compound & case & functional & bond length from Fe to the ligand's alcohol O [Å] & bond length r(Fe–O) to the ligand's carboxyl group [Å] & shortest iron–water bond length [Å] & max. iron–water bond length r(Fe–O$_{w}$) [Å] \\
\hline
aqueous [Fe(C4H4O6)(H2O)4]⁺ & octahedral, sextet, ligand bound by 1 alcohol O and 1 carboxyl O, protonated at alcohol O and carboxyl O; ligand, in any protonation state: L-tartrate & B3LYP-D4/C-PCM with no outer waters & 1.853 & 1.987 & 2.097 & 2.140 \\